compound  case  theory  remark  ε(0/-2) − E_VBM, a-La₂O₃ [eV]
interstitial O near the interface of amorphous La2O3 on amorphous SiO2  2.7 Å into the amorphous La2O3 from interface 1, bonded to 2 La + 1 O at charge 0, bonded to 3 La + 1 Si at charge -2  HISS  one site in one model; includes a wider rearrangement of the stack; the defect moves or rebonds away from this site; not converged with the cell's size; the same calculation in HSE06 missed its lab check  2.01